1. CoNiGa2 [P4mm]: vdW-DF (remark: doubtful: it includes the strain energy of another functional's geometry) relative energy vs. the P4/mmm ordering with 11% heteroatomic pairs 8.982 meV per atom